Formula	Symmetry	Case	Theory	Direction-averaged surface stress (tensile positive) [N/m]
ThOs2B2(001) surface	Fddd, #70	outermost layer Os, subsurface ThB2	r2SCAN meta-GGA	1.0
CeCuSb2	P4/nmm	(100) surface, ending in CeCuSb2 over CeCuSb2	r2SCAN meta-GGA	0.6
TiSi	Cmcm	(001) surface, ending in TiSi over TiSi	r2SCAN meta-GGA	2.1
MgMo3S4(001) surface	P-1, #2	outermost layer MgS, subsurface S	r2SCAN meta-GGA	-1.7
ScSnTaO6(100) surface	P42nm, #102	outermost layer 3 O, subsurface ScSnTa	r2SCAN meta-GGA	0.6
ZrRhGe	Pnma	(101) surface, ending in Ge over Zr	r2SCAN meta-GGA	1.1
Zr3Se	P42/n	(110) surface, ending in Zr over Zr and ZrSe	r2SCAN meta-GGA	0.8
Y2Al3Si2(001) surface	C2/m, #12	outermost layer half a layer of Al, subsurface Al and Y	r2SCAN meta-GGA	0.3
La2NiGa10(001) surface	I4/mmm, #139	outermost layer half a layer of Ga, subsurface Ga and La	r2SCAN meta-GGA	1.6
MnInGaF6(2-1-14) surface	P312, #149	outermost layer 2 F (out of MnInGaF4), subsurface F, MnInGaF2 (out of MnInGaF4) and F	r²SCAN+U	0.3
kiddcreekite Cu6SnWS8(110) surface	-	outermost layer half a layer of Cu4S4, subsurface Cu2SnWS4	r2SCAN meta-GGA	-0.1
L12 Cu3Zn(110) surface	-	outermost layer half a layer of Cu, subsurface CuZn	r2SCAN meta-GGA	1.9
Ca3PtZn3(001) surface	C2/m, #12	outermost layer Zn, subsurface CaPt	r2SCAN meta-GGA	0.5
NbPt2Zn(001) surface	P4/mmm, #123	outermost layer half a layer of Zn, subsurface Pt	r2SCAN meta-GGA	0.4
PbSe3(10-1) surface	P21/m, #11	outermost layer Se, subsurface Se and Pb	r²SCAN+rVV10	0.1
Zr2Ni7	C2/m	(001) surface, ending in 2 Ni over Zr	r2SCAN meta-GGA	2.1
PuPt	Cmcm	(010) surface, ending in Pu over Pt	r2SCAN meta-GGA	1.7
BaPt4Si4	I4/m	(110) surface, ending in half a plane of Ba over Pt	r2SCAN meta-GGA	-0.1
HfRh3B	Pm-3m	(111) surface, ending in half a plane of B over HfRh3	r2SCAN meta-GGA	2.2
Ba3Ca2Si2N6(001) surface	C2/c, #15	outermost layer Ba, subsurface N	r2SCAN meta-GGA	-0.2
NaIn	Fd-3m	(100) surface, ending in NaIn over NaIn	r2SCAN meta-GGA	1.1
W2B(101) surface	I4/mcm, #140	outermost layer W, subsurface B	r2SCAN meta-GGA	4.3
Al2Te5(001) surface	C2/m, #12	outermost layer half a layer of Te, subsurface Te and AlTe	r²SCAN+rVV10	0.1
infinite-layer LaNiO2(001) surface	-	outermost layer half a layer of NiO2, subsurface La	r2SCAN meta-GGA	-0.2
GdAu	Cmcm	(010) surface, ending in Gd over Au	r2SCAN meta-GGA	0.7
Fe3Co4Ge2(01-13) surface	P-3m1, #164	outermost layer Fe3Co4Ge2, subsurface Fe3Co4Ge2	r2SCAN meta-GGA	2.9
Ti5Si3(001) surface	I4/mcm, #140	outermost layer half a layer of Si, subsurface 2 Ti	r2SCAN meta-GGA	0.9
YZr4N4(310) surface	I4/m, #87	outermost layer YZr4N4, subsurface YZr4N4	r2SCAN meta-GGA	3.3
La3Ag4Si2	C2/m	(010) surface, ending in La3Ag4Si2 over La3Ag4Si2	r2SCAN meta-GGA	1.2
Mg2Pd4Ga3(010) surface	C2/m, #12	outermost layer Mg2Pd4Ga3, subsurface Mg2Pd4Ga3	r2SCAN meta-GGA	2.5
wittichenite BiCu3S3(011) surface	-	outermost layer S, subsurface Cu and S	r2SCAN meta-GGA	-0.1
Fe7Co(013) surface	Immm, #71	outermost layer half a layer of Fe, subsurface Fe, Fe, Fe and Co	r2SCAN meta-GGA	2.2